Calculated properties

At the transition-state theory with Eckart tunneling on r2SCAN-D4//ωB97X-D3(BJ) level, the reaction of In(CH₃O)(CH₃)₂ with CH₃OH to form In(CH₃O)₂(CH₃) and CH₄ in the gas phase (remark: the same calculation in ωB97M-V missed its lab check on rates) shows a log10 of the rate constant in cm³ molecule⁻¹ s⁻¹ (100 °C, high-pressure limit) of -19.4, a log10 of the rate constant in cm³ molecule⁻¹ s⁻¹ (200 °C, high-pressure limit) of -18.5, a log10 of the rate constant in cm³ molecule⁻¹ s⁻¹ (300 °C, high-pressure limit) of -17.8 and a log10 of the rate constant in cm³ molecule⁻¹ s⁻¹ (400 °C, high-pressure limit) of -17.2.

According to transition-state theory with Eckart tunneling on ωB97M-V//ωB97X-D3(BJ), the gas-phase protolysis VOCl3 + (CH3)2NNH2 → VO(CH3N(CH3)NH)Cl2 + HCl (remark: this method missed its lab check on rates; overstated, as the saddle lies below the reactants) has a log10 of the rate constant in cm³ molecule⁻¹ s⁻¹ (100 °C, high-pressure limit) of -14.7, a log10 of the rate constant in cm³ molecule⁻¹ s⁻¹ (200 °C, high-pressure limit) of -14.9, a log10 of the rate constant in cm³ molecule⁻¹ s⁻¹ (300 °C, high-pressure limit) of -15.1 and a log10 of the rate constant in cm³ molecule⁻¹ s⁻¹ (400 °C, high-pressure limit) of -15.1.

At the transition-state theory with Eckart tunneling on PBE0-D3(BJ)//ωB97X-D3(BJ) level, the vapor-phase protolysis MoO₂F₂ + CH₃CH(CH₃)OH -> MoO₂(CH₃CH(CH₃)O)F + HF (remark: the same calculation in ωB97M-V missed its lab check on rates) shows a log10 of the rate constant in cm³ molecule⁻¹ s⁻¹ (100 °C, high-pressure limit) of -15.4, a log10 of the rate constant in cm³ molecule⁻¹ s⁻¹ (200 °C, high-pressure limit) of -15.4, a log10 of the rate constant in cm³ molecule⁻¹ s⁻¹ (300 °C, high-pressure limit) of -15.4 and a log10 of the rate constant in cm³ molecule⁻¹ s⁻¹ (400 °C, high-pressure limit) of -15.4.

According to transition-state theory with Eckart tunneling on CCSD(T)//ωB97X-D3(BJ), the protolytic cleavage of a ligand from Ga(CH₃)₃ by CH₃C(O)OH yielding Ga(CH₃C(O)O)(CH₃)₂ and CH₄ in the gas phase (remark: the same calculation in ωB97M-V missed its lab check on rates; overstated, as the saddle lies below the reactants; its basis overbinds saddles with such heavy atoms, so the barrier is probably too low) has a log10 of the rate constant in cm³ molecule⁻¹ s⁻¹ (100 °C, high-pressure limit) of -11.4, a log10 of the rate constant in cm³ molecule⁻¹ s⁻¹ (200 °C, high-pressure limit) of -12.1, a log10 of the rate constant in cm³ molecule⁻¹ s⁻¹ (300 °C, high-pressure limit) of -12.5 and a log10 of the rate constant in cm³ molecule⁻¹ s⁻¹ (400 °C, high-pressure limit) of -12.8.

At the transition-state theory with Eckart tunneling on r2SCAN-D4//ωB97X-D3(BJ) level, the gas-phase insertion GeCl4 + GeH2 → GeH2ClGeCl3 (remark: the same calculation in ωB97M-V missed its lab check on rates; overstated, as the saddle lies below the reactants; may be far slower at low pressure) shows a log10 of the rate constant in cm³ molecule⁻¹ s⁻¹ (100 °C, high-pressure limit) of -10.9, a log10 of the rate constant in cm³ molecule⁻¹ s⁻¹ (200 °C, high-pressure limit) of -11.5, a log10 of the rate constant in cm³ molecule⁻¹ s⁻¹ (300 °C, high-pressure limit) of -11.8 and a log10 of the rate constant in cm³ molecule⁻¹ s⁻¹ (400 °C, high-pressure limit) of -12.0.

According to transition-state theory with Eckart tunneling on PBE0-D3(BJ)//ωB97X-D3(BJ), the gas-phase protolysis Hf(N(CH3)2)3Cp + N2H4 → Hf(N(CH3)2)2(NH2NH)Cp + HN(CH3)2 (remark: the same calculation in ωB97M-V missed its lab check on rates) has a log10 of the rate constant in cm³ molecule⁻¹ s⁻¹ (100 °C, high-pressure limit) of -19.0, a log10 of the rate constant in cm³ molecule⁻¹ s⁻¹ (200 °C, high-pressure limit) of -18.4, a log10 of the rate constant in cm³ molecule⁻¹ s⁻¹ (300 °C, high-pressure limit) of -18.0 and a log10 of the rate constant in cm³ molecule⁻¹ s⁻¹ (400 °C, high-pressure limit) of -17.6.

According to transition-state theory with Eckart tunneling on ωB97M-V//ωB97X-D3(BJ), the gas-phase oxidative addition Ir(hfac)(CO)2 + CH4 → IrH(hfac)(CH3)(CO)2 (hfac: hexafluoroacetylacetonate) (remark: this method missed its lab check on rates; may be far slower at low pressure) has a log10 of the rate constant in cm³ molecule⁻¹ s⁻¹ (100 °C, high-pressure limit) of -32.7, a log10 of the rate constant in cm³ molecule⁻¹ s⁻¹ (200 °C, high-pressure limit) of -28.4, a log10 of the rate constant in cm³ molecule⁻¹ s⁻¹ (300 °C, high-pressure limit) of -25.5 and a log10 of the rate constant in cm³ molecule⁻¹ s⁻¹ (400 °C, high-pressure limit) of -23.5.

At the transition-state theory with Eckart tunneling on PW6B95-D3(BJ)//ωB97X-D3(BJ) level, the formation of Al(CH₃CH)(C₂H₅)₂ and H₂ from Al(C₂H₅)₃ and a free H atom via gas-phase abstraction shows a log10 of the rate constant in cm³ molecule⁻¹ s⁻¹ (100 °C, high-pressure limit) of -11.4, a log10 of the rate constant in cm³ molecule⁻¹ s⁻¹ (200 °C, high-pressure limit) of -11.2, a log10 of the rate constant in cm³ molecule⁻¹ s⁻¹ (300 °C, high-pressure limit) of -11.0 and a log10 of the rate constant in cm³ molecule⁻¹ s⁻¹ (400 °C, high-pressure limit) of -10.8.

At the transition-state theory with Eckart tunneling on ωB97M-V//ωB97X-D3(BJ) level, the gas-phase oxidative addition of HBr to Pt(CH₃)₂(CO)₂ to form PtH(CH₃)₂Br(CO)₂ (remark: this method missed its lab check on rates; may be far slower at low pressure) shows a log10 of the rate constant in cm³ molecule⁻¹ s⁻¹ (100 °C, high-pressure limit) of -28.7, a log10 of the rate constant in cm³ molecule⁻¹ s⁻¹ (200 °C, high-pressure limit) of -25.4, a log10 of the rate constant in cm³ molecule⁻¹ s⁻¹ (300 °C, high-pressure limit) of -23.2 and a log10 of the rate constant in cm³ molecule⁻¹ s⁻¹ (400 °C, high-pressure limit) of -21.7.

At the transition-state theory with Eckart tunneling on r2SCAN-D4//ωB97X-D3(BJ) level, the gas-phase oxidative addition RhCl3 + HF → RhHCl3F (remark: the same calculation in ωB97M-V missed its lab check on rates; a ground state's spin is unsure; part of the path wasn't followed, so the barrier may be higher; needs a change of spin, so may be far slower; may be far slower at low pressure; a path in another spin may be far faster) shows a log10 of the rate constant in cm³ molecule⁻¹ s⁻¹ (100 °C, triplet path, high-pressure limit) of -25.0, a log10 of the rate constant in cm³ molecule⁻¹ s⁻¹ (200 °C, triplet path, high-pressure limit) of -22.2, a log10 of the rate constant in cm³ molecule⁻¹ s⁻¹ (300 °C, triplet path, high-pressure limit) of -20.4 and a log10 of the rate constant in cm³ molecule⁻¹ s⁻¹ (400 °C, triplet path, high-pressure limit) of -19.1.

At the transition-state theory with Eckart tunneling on PBE0-D3(BJ)//ωB97X-D3(BJ) level, the protolytic cleavage of a ligand from NbBr₅ by (CH₃)₂NNH₂ yielding Nb(CH₃N(CH₃)NH)Br₄ and HBr in the gas phase (remark: the same calculation in ωB97M-V missed its lab check on rates; overstated, as the saddle lies below the reactants) shows a log10 of the rate constant in cm³ molecule⁻¹ s⁻¹ (100 °C, high-pressure limit) of -13.5, a log10 of the rate constant in cm³ molecule⁻¹ s⁻¹ (200 °C, high-pressure limit) of -13.9, a log10 of the rate constant in cm³ molecule⁻¹ s⁻¹ (300 °C, high-pressure limit) of -14.2 and a log10 of the rate constant in cm³ molecule⁻¹ s⁻¹ (400 °C, high-pressure limit) of -14.3.

According to transition-state theory with Eckart tunneling on PBE0-D3(BJ)//ωB97X-D3(BJ), the ligand redistribution MoF₅(g) + SiH₂I₂(g) → MoF₄I(g) + SiH₂FI(g) (remark: not checked against measurements) has a log10 of the rate constant in cm³ molecule⁻¹ s⁻¹ (100 °C, high-pressure limit) of -17.6, a log10 of the rate constant in cm³ molecule⁻¹ s⁻¹ (200 °C, high-pressure limit) of -17.2, a log10 of the rate constant in cm³ molecule⁻¹ s⁻¹ (300 °C, high-pressure limit) of -16.8 and a log10 of the rate constant in cm³ molecule⁻¹ s⁻¹ (400 °C, high-pressure limit) of -16.6.